DFT results

| Crystal | Space group | Case | Functional | Remark | Result |
|---|---|---|---|---|---|
| atomic H adsorbed on hydroxylated monoclinic ZrO2(-111), with 2.3 terminal OH, 2.3 bridging OH and 2.3 H2O per nm² | - | 0.75 adsorbates per nm² | r2SCAN+rVV10 | - | total Bader charge summed over the adsorbate atoms, net of nuclear charge 0.58 e; E_vac(after adsorption) − E_vac(before adsorption) -0.11 eV; absolute Hirshfeld spin moment of the adsorbate 0.04 μB |
| water impurity in amorphous In2O3 (one extra H2O, in molecular form or as two OH groups) | - | - | HISS | a learned potential made the glass; not checked against measurements, and a related check on crystals missed | standard deviation over sites beside voids of the energy as two hydroxyls less that as the whole molecule 0.32 eV |
| amorphous SiO2 with 4.1 OH per nm² | - | reaction AcOH → OAc* + H* (by O-H scission, opening one of the surface's Si-O bonds; AcOH = acetic acid), 1.45 nm² cell, gas at 10 Pa | transition-state theory on optB88-vdW//r2SCAN+rVV10 | r2SCAN+rVV10 missed its lab check on sticking probabilities; a lower path may exist; one patch of a glass that a learned potential made; the slab has a lower form; with estimated vibrations | log10 of the rate constant from the adsorbed state in s⁻¹ at 250 °C -1.8 |
| C | Fd-3m | interstitial H, charge -1, D3d symmetry | RPBE at r2SCAN's lattice | - | average distance between the defect H atom and 2 neighboring C atoms 1.163 Å |
| a single Au adatom on Ti(0001) | - | - | PBEsol | the same calculation in r2SCAN+rVV10 missed its lab check on barriers; the program warned about an electronic state | hopping barrier along the easiest diffusion direction 0.108 eV |
| the reaction Ti(CH3)2Cp2* → Ti(cyclo[CCHCHCHCH])(CH3)2(Cp)* + H* on Si-terminated C54-TiSi2(111) precovered with 17.6 Ti per nm² | - | 1.82 nm² cell | harmonic transition-state theory on rev-vdW-DF2 | this method missed its lab check on clean surfaces' barriers; the program warned about an electronic state; it may split as it lands; the barrier may be too low, as DFT didn't follow the whole path; may be too fast, as any rise to the separated fragments isn't counted | log10 kf(200 °C) in s⁻¹ 13.0; log10 kf(300 °C) in s⁻¹ 13.1; log10 kf(400 °C) in s⁻¹ 13.1 |
| diffusion of S through the fcc Ag lattice | - | - | RPBE | the same calculation in r2SCAN missed its lab check | excess energy of S on a substitutional site over the most favorable S configuration there 0.00 eV; energy of the S–vacancy complex on Ag sites above the most stable S configuration there 0.46 eV; E(S interstitial or interstitialcy) − E(most stable S state there) 1.12 eV |
| CuAl2 | I4/mcm | randomly placed Al atoms on Cu sites, Cu-site fraction 36%, overall site fraction 11.9/100, no phonons, direction-averaged | PBEsol + Kubo-Greenwood | not checked against measurements; the extrapolation to zero broadening is over 20% unsure | residual (zero-temperature) resistivity 9.8 μΩ-cm; residual electrical resistivity normalized by defect concentration 0.82 μΩ cm per % of sites |
| the gas-phase reaction In(dmae)3 → In(dmae)2 + dmae | - | dmae: 2-dimethylaminoethoxo | a collision-limit estimate on r2SCAN-D4//PBE0-D3(BJ) | not checked against measurements | log10 of the upper limit to the high-pressure-limit rate constant (s⁻¹) at 200 °C -11.1; log10 of the upper limit to the high-pressure-limit rate constant (s⁻¹) at 300 °C -5.4; log10 of the upper limit to the high-pressure-limit rate constant (s⁻¹) at 400 °C -1.3 |
| tetragonal (P42/nmc) phase of HfO2 doped with Ga on 18.8% of cation sites, with 4.69% of the O sites vacant for charge compensation | - | fully relaxed, single Hf26Ga6O61 SQS | r2SCAN+rVV10 | not checked against measurements; the tetragonal cell is distorted, and is tetragonal only on average | Hill-averaged bulk modulus 198 GPa; G_VRH 76 GPa |
| gaseous ZnEt(NCO) | - | name: ethyl(isocyanato)zinc | r2SCAN-D4//ωB97X-D3(BJ) | not checked against measurements | vertical IP 9.73 eV; adiabatic ionization energy 9.33 eV; EA (adiabatic) 0.36 eV; VDE of the anion 1.41 eV |
| amorphous In-Ga-Zn oxide (In:Ga:Zn = 3:1:1) | - | Zn atom (bonded to 4 O; 3.79 Å from the defect) at interstitial H (charge -1; as H on metal; nearest metals In at 1.9 Å, In at 2.0 Å, In at 2.7 Å, Zn at 2.9 Å and In at 3.2 Å) | r2SCAN | not checked against measurements; a learned potential made the glass; usually not the lowest form at this charge; includes a lasting rearrangement of the glass; without the cell's charged background, about 0.2 eV higher per unit of positive charge; with the core hole its sign may differ | initial-state ΔBE(Zn 1s) vs. the Zn mean in the defect-free film -0.14 eV; Zn 1s binding energy shift without final-state effects, relative to the same atom in the absence of the defect -0.71 eV |